Sr8RuIrO12 (#148); optB88-vdW (remark: doubtful: it includes the strain energy of another functional's geometry); energy of mixing from Sr4IrO6 and Sr4RuO6 in the R-3c structure: -0.159 meV/atom